compound, symmetry, case, method, remark, ionization potential [eV]
(103) tetragonal Ba2YFe3O8 surface, P4/mmm, "top layer half a plane of O, then O and O, from the bulk band edges", r²SCAN+U, -, 4.7
CuSO4, Pnma, "(011) surface, ending in half a plane of CuO2 over O, from the bulk band edges", r2SCAN meta-GGA, -, 7.6
(100) orthorhombic CaLaAl3O7 surface, Cmm2, "top layer half a plane of O, then La2Al2O4, from the bulk band edges", r2SCAN meta-GGA, -, 6.5
(101) tetragonal Gd2NiO4 surface, I4/mmm, "top layer O, then Gd, from the bulk band edges", r²SCAN+U, -, 3.9
(10-10) trigonal La6NiGe2S14 surface, P3, "top layer S, then S and La, from the bulk band edges", r2SCAN meta-GGA, -, 5.9
Ca2Ru3O8, C2/m, "(110) surface, ending in O over O and Ca, from the bulk band edges", r2SCAN meta-GGA, -, 4.5
cubic cesium hexafluorocobaltate(IV), Fm-3m, "(111) slab, top layer Cs, then 3 F, from the bulk band edges", HSE06 hybrid DFT, -, 8.7
ZrS3, Cmcm, "(010) surface, ending in 2 S over Zr, from the bulk band edges", HSE06 hybrid DFT, -, 6.5
(010) orthorhombic Sr5In2P6 surface, Pbam, "top layer P, then Sr, In and P, from the bulk band edges", HSE06 hybrid DFT, -, 3.9
Sr3Ta2O8, C2/c, "(001) surface, ending in half a plane of Sr over O, from the bulk band edges", HSE06 hybrid DFT, -, 6.2
NbS3-I, P-1, "(100) surface, ending in S over S and Nb, from the bulk band edges", HSE06 hybrid DFT, -, 5.1
(11-20) hexagonal antiperovskite Ba3BiN surface, -, "top layer Ba, then BaBiN, from the bulk band edges", r²SCAN+rVV10, -, 2.2
(110) orthorhombic strontium hafnate surface, Cmcm, "top layer 2 O, then O, from the bulk band edges", HSE06 hybrid DFT, -, 7.1
C24H32CuN4O6, P-1, "(100) surface, ending in H (out of CH3) over H (out of CH2), CH (out of CH2), H, CO, CH2 (out of CH3) and H, from the bulk band edges", r²SCAN+rVV10, -, 5.2
(001) orthorhombic Cs2TlBr5 surface, Pnma, "top layer CsBr3, then Tl, from the bulk band edges", HSE06 hybrid DFT, -, 6.7
(001) monoclinic BaPd2S4 surface, P2_1/m, "top layer half a plane of Ba2S2, then S, from the bulk band edges", HSE06 hybrid DFT, -, 4.4
(101) tetragonal MgHg3Se4 surface, I-42m, "top layer half a plane of Hg, then Se and Hg, from the bulk band edges", HSE06 hybrid DFT, -, 6.5
(101) tetragonal cerium oxytelluride surface, I4/mmm, "top layer half a plane of Te, then O, from the bulk band edges", r2SCAN meta-GGA, -, 3.7
K2PdBr4, P4/mmm, "(111) surface, ending in Br over K2PdBr2, from the bulk band edges", HSE06 hybrid DFT, -, 6.9
Sr3SiO5, I4/mcm, "(101) surface, ending in half a plane of O over O and Sr, from the bulk band edges", r2SCAN meta-GGA, -, 5.0
(001) orthorhombic Ba5Si2N6 surface, P2_12_12_1, "top layer Ba, then BaN, from the bulk band edges", r2SCAN meta-GGA, "The ionisation energy lies outside the usual range, so it may be wrong", 1.3
(110) tetragonal CdIn2SiAs4 surface, I-42m, "top layer CdSiAs2, then As, from the bulk band edges", r²SCAN+rVV10, -, 5.3
FePO4, Cmcm, "(112) surface, ending in O over O, O and PO, from the bulk band edges", HSE06 hybrid DFT, -, 9.0
(001) tetragonal Ca2Al(SO4)2ClF2·4H2O surface, I4/m, "top layer 4 O, then Ca, from the bulk band edges", HSE06 hybrid DFT, -, 7.8
(10-1) monoclinic DyP5 surface, P2_1/m, "top layer P, then DyP2, from the bulk band edges", HSE06 hybrid DFT, 4f levels left out, 5.2
(001) tetragonal SBN50 surface, P4/mmm, "top layer half a plane of BaO2, then Nb2O4, from the bulk band edges", r2SCAN meta-GGA, -, 5.5
natrite (sodium carbonate), -, "(110) slab, top layer half a plane of Na, then O, from the bulk band edges", HSE06 hybrid DFT, -, 5.3
(001) monoclinic Mg2Sn2AsP3 surface, C2, "top layer half a plane of As, then Mg, from the bulk band edges", r²SCAN+rVV10, -, 4.9
(001) monoclinic Ga4SnO8 surface, C2/m, "top layer O, then Ga, from the bulk band edges", r2SCAN meta-GGA, -, 8.4
(10-1) triclinic Cs(C2HO4)(C2H2O4)·2H2O surface, P-1, "top layer half a plane of H, then O, half a plane of H and Cs, from the bulk band edges", r²SCAN+rVV10, -, 5.8
Sc3VO6, R-3, "(10-11) surface, ending in half a plane of V over O, from the bulk band edges", HSE06 hybrid DFT, -, 5.3
(10-11) rhombohedral Cu3VSeS3 surface, R3m, "top layer half a plane of Cu, then 2 S, from the bulk band edges", r2SCAN meta-GGA, -, 4.5